Calculated properties

Task: estimate the BEEF-vdW on rev-vdW-DF2 geometries result for an ordered monolayer of the phosphonic acid C6H7O3P (R-PO(OH)2 → RPO3* + H2, R = phenyl) on bare Ni(111) (remark: this kind of calculation missed its lab check).
Answer: packing density with the lowest energy per molecule (out of 3.21, 3.85 and 4.81) 3.85 molecules/nm²

Q: What does r²SCAN on r²SCAN+rVV10 geometries give for the reaction Mg-O + NH3 → Mg-NH2 + H-O of one molecule with one Mg-O bond in MgSiO3 (amorphous) (at one 1.91 Å bond picked for a low transition state, with the attacked Mg bonded to 5 O, and the leaving O to 1 Si and 2 Mg at angles of 88° and 170° to the bond) (remark: barely checked against measurements; a learned potential made the glass; other bonds change too; probably about 0.2 eV too low, to judge by coupled cluster on molecules; the search is unsure in glasses with a metal; the attacked bond doesn't fully break)?
A: The transition-state energy (relative to the free gas and the empty glass) is 0.27 eV.

Q: What does LAK on r²SCAN geometries give for an O atom (bonded to 3 In and 1 Zn at 1.99 to 2.31 Å) in a-In–Ga–Zn–O with cation ratio In:Ga:Zn = 2:1:2 (defect-free, quenched sample 6) (remark: such values missed their lab check; a learned potential made the glass)?
A: The quadrupole coupling C_Q of ¹⁷O is 1.72 MHz.

Task: estimate the r²SCAN on r²SCAN+rVV10 geometries result for one He atom in In2O3 (amorphous) (at one cell's lowest site, centred 2.16 Å from the nearest atom of the undisturbed glass, closest contact He to O 2.27 Å) (remark: not checked against measurements; a learned potential made the glass).
Answer: solution energy (from the free gas, negative if bound) 0.51 eV

Task: estimate the r2SCAN result for a Zn atom (bonded to 4 O; 3.57 Å from the defect) at an O vacancy holding one H (charge -1; as H on metal; the missing O was bonded to 2 In and 1 Zn; nearest metals In at 1.7 Å, Zn at 1.8 Å, In at 2.6 Å, Zn at 2.8 Å and In at 3.0 Å) in amorphous indium zinc oxide with an atomic In:Zn ratio of 1:5 (remark: not checked against measurements; a learned potential made the glass; it may ionize in a larger cell; metals trap two of the electrons, and in HSE06 such forms are almost never as stable as charge +1; without the cell's charged background, about 0.2 eV higher per unit of positive charge; with the core hole its sign may differ).
Answer: initial-state Zn 1s binding-energy shift (relative to its element's mean in the defect-free film) -0.12 eV and initial-state Zn 1s binding-energy shift (relative to the same atom without the defect) -0.04 eV

Q: What does LAK on r²SCAN geometries give for an O atom (neighbours Ga at 1.80 Å (which has 2 O), Ga at 1.87 Å (4 O), In at 2.24 Å (6 O); 2.74 Å from the defect) at an O vacancy holding one H (charge 0; as H on metal; the missing O was bonded to 2 In and 1 Ga; nearest metals Ga at 1.7 Å, In at 2.0 Å, In at 2.4 Å, Ga at 3.3 Å and Zn at 3.4 Å) in amorphous InGaZnO4 quenched at 3 K/ps (remark: a learned potential made the glass; it may ionize in a larger cell; this form is never the stable one in HSE06)?
A: The net s spin on the atom (in its PAW sphere) is 0.002 electrons and the net p spin on the atom (in its PAW sphere) is 0.059 electrons.

Q: What does rev-vdW-DF2 give for the band of the O-H stretch of weakly hydrogen-bonded OH bonded to Si (one mode per cell) at the reacting site after the step O-H* + O-Si(nPr)Cl2* → (O)2Si(nPr)Cl* + HCl (earlier: Si(nPr)Cl3 binds at O-H and loses Cl as HCl) on amorphous SiO2 with 4.1 OH per nm² (1.5 nm² cell) (remark: not checked against measurements; one small patch, and a learned potential made the glass; the product may have lower forms)?
A: The infrared intensity (per cell, field normal to the surface) is 71 km/mol.

Q: What does HSE06 give for a substitutional indium atom neighboring a substitutional gold atom (In_{Si}–Au_{Si}) in silicon (Si) (charge +1, spin 1/2, about Cs symmetry, nucleus: In with 3 Si at 2.54 to 2.55 Å and 1 Au at 2.73 Å, part of the defect, 4.03 Å from the atom with the most spin) (remark: the isotropic part lacks core polarization)?
A: The isotropic ¹¹⁵In hyperfine coupling a is -68.5 MHz and the axial ¹¹⁵In hyperfine coupling b (A∥ = a + 2b) is 12.5 MHz.

Task: estimate the PBEsol on r²SCAN+rVV10 geometries result for a wurtzite Al0.67Sc0.33N(0001) capacitor with short-circuited Mo(110) electrodes (8 cation planes thick, ordered alloy with zigzag chains of the rarer cation, bcc Mo strained to fit the film, abrupt single-domain model, with 1/3 N added for each outermost cation at its top interface) (remark: not checked against measurements; an electrode reconstructed).
Answer: difference between the polarities in the two interfaces' mean electron barrier (polarized up minus down) 0.02 eV and energy difference between the polarities (polarized up minus down) -0.51 J/m²

Q: What does ωB97X-D3(BJ) give for the gas-phase abstraction Co(Me-amd)2 + OH → Co(CH3NC(CH2)NCH3)(Me-amd) + H2O (Me-amd: N,N'-dimethylacetamidinate)?
A: The O-H distance (new bond in the second product) is 0.96 Å, the O-H Mayer bond order (new bond in the second product) is 1.00 and the Hirshfeld charge on the O in the second product is -0.33 e.

Task: estimate the ωB97M-V//r²SCAN+rVV10 result for the reaction SiH2(g) + H* → SiH3* (insertion in a surface bond) at a surface N atom on H-covered GaN(000-1) surface (H on three top atoms in four, 1.05 nm² cell) (remark: not checked against measurements; a structure isn't fully relaxed).
Answer: adsorption energy before reaction (negative if bound) -2.72 eV and reaction energy (from the separated reactants to the product) -3.04 eV

Q: What does HISS give for F on O's site in amorphous In-Ga-Zn oxide (In:Ga:Zn = 2:1:1) (at an O site originally bonded to Ga at 1.87 Å, In at 2.05 Å, In at 2.14 Å) (remark: a learned potential made the glass; not checked against measurements; one site in one model)?
A: The Fermi level, counted upwards from the conduction band minimum, at which the ion takes two electrons and parts into a neutral O vacancy and a distant ion (charge +1) is 0.25 eV.

Task: estimate the r2SCAN result for InGaZnO4 (R3m) with I on 6.25% of the O sites (3.1×10²¹ cm⁻³) (crystal with Ga and Zn in separate layers, periodic array of neutral dopants, site beside 1 Ga and 3 Zn, at the undoped r2SCAN lattice, site symmetry 3m) (remark: not checked against measurements; the structure may be peculiar to so small a cell).
Answer: mean nearest-neighbor distance of I 2.474 Å, shortest nearest-neighbor distance of I 2.453 Å, longest nearest-neighbor distance of I 2.535 Å, displacement of I from the lattice site 0.32 Å and mean nearest-neighbor distance of the replaced atom in the undoped host 1.988 Å

Q: What does r2SCAN give for a Ga atom (bonded to 4 O; 2.37 Å from the defect) at interstitial H (charge +1; as a hydroxyl; nearest metals Ga at 2.4 Å, Zn at 2.5 Å, Ga at 2.5 Å, Ga at 2.6 Å and Zn at 3.3 Å) in amorphous gallium zinc oxide with an atomic Ga:Zn ratio of 2:1 (remark: such values missed their lab check; a learned potential made the glass)?
A: The quadrupole coupling C_Q of ⁷¹Ga is 18.0 MHz and the field-gradient asymmetry η is 0.79.

Task: estimate the CCSD(T)//ωB97X-D3(BJ) result for the gas-phase insertion reaction of SiF2 with WOF4 giving WO(SiF3)F3 (remark: the same calculation in ωB97M-V missed its lab check on transition metals' reaction enthalpies).
Answer: reaction enthalpy at 298 K -145.9 kJ/mol

Q: What does DD-r²SCAN give for a chromium-on-silicon substitution (Cr_{Si}) in disilicon dinitride oxide (Si2N2O) (Cmc2_1) (net spin 2 μB at charge 0 and 3 μB at charge -1) (remark: such values missed their lab check)?
A: The vertical emission energy if radiative (electron capture at charge 0) is 3.07 eV, the vertical photoionization energy (electron release from charge -1) is 5.57 eV, the vertical emission energy if radiative (hole capture at charge -1) is 2.48 eV and the vertical photoionization energy (hole release from charge 0) is 4.98 eV.

Task: estimate the harmonic transition-state theory on optB88-vdW//rev-vdW-DF2 result for the reaction BF2* → BF* + F* on Rh(100) (remark: the same calculation in rev-vdW-DF2 missed its lab check on barriers).
Answer: log10 of the forward rate constant in s⁻¹ (200 °C) 4.4, log10 of the forward rate constant in s⁻¹ (300 °C) 5.8, log10 of the forward rate constant in s⁻¹ (400 °C) 6.7 and log10 of the backward rate constant in s⁻¹ (300 °C, per site at unit coverages) 7.7

Q: What does harmonic transition-state theory on r²SCAN+rVV10//rev-vdW-DF2 give for the reaction SiCl4* → SiCl3* + Cl* on Si-terminated IrSi(011) (axes b < a < c) precovered with 2.5 CH2CHCH2 per nm² (1.57 nm² cell) (remark: the same calculation in rev-vdW-DF2 missed its lab check on clean surfaces' barriers; the barrier may be too high, as the path starts above the reactants' lowest state; may be too fast, as any rise to the separated fragments isn't counted)?
A: The log10 of the forward rate constant in s⁻¹ (200 °C) is -4.6, the log10 of the forward rate constant in s⁻¹ (300 °C) is -1.7, the log10 of the forward rate constant in s⁻¹ (400 °C) is 0.4 and the log10 of the reaction probability per collision from the gas (300 °C, if the layer doesn't block it) is -14.1.

Q: What does rev-vdW-DF2 give for CH3C(O)CHC(CH2)O/Ir(100)?
A: The net Bader charge on the adsorbate is -0.93 e, the work function change on adsorption (one adsorbate per 1.19 nm²) is -0.86 eV and the highest harmonic wavenumber of the adsorbate is 3087 cm-1.

Task: estimate the r²SCAN on HSE06 geometries result for a native oxygen interstitial neighboring a tin-on-hafnium substitution (O_{i}–Sn_{Hf}) in monoclinic hafnium oxide (charge +1, spin 1/2, about C1 symmetry, nucleus: O with 3 Hf at 2.03 to 2.11 Å, 4.65 Å from the atom with the most spin) (remark: in a test radical the isotropic part was over 25% off the all-electron value).
Answer: isotropic ¹⁷O hyperfine coupling a -4.78 MHz and axial ¹⁷O hyperfine coupling b (A∥ = a + 2b) -3.59 MHz

Q: What does LAK on r²SCAN geometries give for an O atom (bonded to 1 In and 3 Ga; to 3 Ga without the defect; 3.13 Å from the defect) at an O vacancy with one H 4.3 Å away (charge +1; as H on metal; the missing O was bonded to 1 In and 2 Ga; the metals nearest to the vacant site are Ga at 1.9 Å, In at 2.0 Å, Ga at 2.3 Å, In at 2.9 Å and Ga at 3.5 Å) in amorphous indium gallium oxide with an atomic In:Ga ratio of 1:2 (remark: such values missed their lab check; a learned potential made the glass)?
A: The quadrupole coupling C_Q of ¹⁷O is -1.74 MHz.

Q: What does HSE06-D3(BJ)//r²SCAN+rVV10 give for the reaction NH3 → NH2* + H* (dissociative adsorption) on bare p(2×2) reconstruction of Ge(100), dimers buckled (1.28 nm² cell) (remark: r2SCAN+rVV10 missed its lab check on barriers)?
A: The activation barrier (from the adsorbed state) is 1.42 eV, the transition-state energy (relative to the separated reactants) is 0.23 eV and the reverse barrier is 0.94 eV.

Q: What does r2SCAN give for Hf solute at a Σ17 [001](410) symmetric tilt GB in fcc Cu (substituting on the most compressed Cu site, one solute atom per 0.79 nm²) (remark: this method missed its lab check)?
A: The segregation energy from a substitutional site in bulk Cu (negative if bound) is 0.83 eV.

Q: What does LDA give for antipolar orthorhombic (Pbca) ZrO2 with uncompensated vacancies on 3.12% of the O sites (clamped to the polar phase's (001) plane at 0% biaxial strain, in its own lowest orientation, Zr32O62 cell) (remark: not checked against measurements)?
A: The energy relative to the polar Pca21 film is -15.8 meV per formula unit.